Computed values

Compound & Symmetry & System & Theory & Remark & Result \\
\hline
PtSi$_{3}$P$_{2}$ & P1 & substitutional germanium impurity at the phosphorus site, Wyckoff position 1a (0.44, 0.68, 0.33) & r2SCAN with HSE06 band edges & - & transition level ε(0/1−) measured from the VBM 0.01 eV; transition level ε(0/1−) measured down from the CBM 1.00 eV \\
intermetallic Y$_{2}$PdGa(1 0 0) surface & P2$_{1}$/m & outermost layer Ga, subsurface Y & DFT (r2SCAN) & - & WF 3.76 eV \\
stannite-type copper cadmium tin sulphide & - & substitutional europium impurity at the cadmium site & r2SCAN with HSE06 band edges & - & N$_{unpaired}$ (q = 0) 7 \\
Al4CO4 & Cmc21 & C on O's site, site 4a at 0 0.2 0.84, in the growth that favours it most & r2SCAN with HSE06 band edges & - & energy of defect formation with the Fermi level at the gap centre 3.84 eV \\
hafnium(IV) sulfide (HfS$_{2}$) & P6$_{3}$/mmc & substitutional fluorine impurity at the sulfur site, in the growth environment that most promotes this defect & r2SCAN+rVV10 with HSE06 band edges & - & formation energy at the VBM for charge state +1 -0.68 eV; formation energy at the VBM for charge state 0 1.17 eV \\
cuprorivaite (calcium copper tetrasilicate) & - & (0 0 1) surface plane, outermost layer half a layer of Ca, subsurface CuO$_{4}$ & DFT (r2SCAN) & - & sphere-integrated magnetisation of the outermost copper atoms 0.70 μ_B \\
RaGa$_{2}$I$_{6}$ (radium gallium iodide) & R3 & - & r2SCAN+rVV10 & - & ΔE$_{hull}$ 13 meV per atom; atomization energy per atom 2.84 eV per atom; ρ$_{calc}$ 4.68 g/cm3; SOC-corrected formation energy -0.993 eV per atom \\
L12 HfAl3 & Pm-3m & (110) surface, ending in HfAl over 2 Al & DFT (r2SCAN) & - & WF 4.08 eV \\
monoclinic zirconium(IV) oxide & - & complex of a fluorine interstitial defect and a substitutional titanium impurity at the zirconium site & hybrid DFT (HSE06) & Ti_Zr–F_i(+1) can rearrange into a lower defect; Ti_Zr–F_i(+1) is lower with its parts further apart; the host may rearrange around Ti_Zr–F_i(+1); a lower state of Ti_Zr–F_i(+1) may be missing; Ti_Zr–F_i can rearrange into a lower defect & net magnetic moment of the defect with charge +1 2 μ_B \\
rhombohedral yttrium oxide fluoride & - & substitutional manganese impurity at the yttrium site & hybrid DFT (HSE06) & - & transition level ε(2+/1+) measured from the VBM 1.35 eV; transition level ε(2+/1+) measured down from the CBM 5.29 eV; transition level ε(1+/0) measured from the VBM 1.65 eV; transition level ε(1+/0) measured down from the CBM 4.99 eV; transition level ε(0/1−) measured from the VBM 2.45 eV; transition level ε(0/1−) measured down from the CBM 4.19 eV \\
monoclinic HfO2 & P21/c & Ca on Hf's site next to Lu on Hf's site & PBE0 & the host may rearrange around Ca_Hf–Lu_Hf(0); the host may rearrange around Ca_Hf(0) & complex binding energy for ($\mathrm{Ca_{Hf}}$–$\mathrm{Lu_{Hf}}$)[0] formed from $\mathrm{Ca_{Hf}}$[0] + $\mathrm{Lu_{Hf}}$[0] (> 0 is attractive) 0.79 eV \\
Mg2Mo3O8 & P63mc & Mo on Mg's site, site 2b at 1/3 2/3 0.39 & r2SCAN with HSE06 band edges & further charges may be stable & zero-phonon line energy E$_{ZPL}$ for capture of an electron by the defect with charge +2 1.20 eV; Franck–Condon relaxation energy on electron trapping by the +2 charge state 0.33 eV; average phonon energy for electron capture in charge state +2 57 meV; lower-bound Huang-Rhys factor for capture of an electron by the defect with charge +2 5.8; classical ΔE$_{b}$ for nonradiative electron capture at charge +2 0.57 eV; E$_{em}$ (radiative e⁻ capture, initial charge +2) 0.87 eV \\
FeAl$_{2}$F$_{9}$ (iron aluminum fluoride) & P$\bar{3}$m1 & (01$\bar{1}$1) surface plane, outermost layer half a layer of F, subsurface FeAl$_{2}$F$_{6}$ & r2SCAN+U & - & sphere-integrated magnetisation of the outermost iron atoms 3.89 μ_B \\
KSi$_{2}$P$_{3}$(1 1 0) surface & C2/c & outermost layer 2 P, subsurface 2 Si & DFT (r2SCAN) & - & specific surface energy 0.66 J m-2 \\
zircon-type ZrSiO$_{4}$ & - & complex of a hydrogen interstitial defect and a substitutional lanthanum impurity at the zirconium site & DFT (r2SCAN) & - & transition level ε(0/2−) measured from the VBM 4.10 eV \\
GaPoBr & P2$_{1}$/c & vacancy on the gallium sublattice & r2SCAN+rVV10 with HSE06 band edges & - & zero-phonon line energy E$_{ZPL}$ for capture of an electron by the defect with charge 0 1.12 eV; Franck–Condon relaxation energy on electron trapping by the 0 charge state 0.25 eV; average phonon energy for electron capture in charge state 0 19 meV; lower-bound Huang-Rhys factor for capture of an electron by the defect with charge 0 13.0; classical ΔE$_{b}$ for nonradiative electron capture at charge 0 0.77 eV; E$_{em}$ (radiative e⁻ capture, initial charge 0) 0.87 eV \\